Computed values

PBEsol predicts that PtCo3Sn2Si2 [Pm] (on the lattice of PtCo3Ge2Si2) has a calculated bandgap of 0.0 eV.
HSE06 gives Ti3SnS8 [P-4m2] a calculated bandgap of 0.3 eV.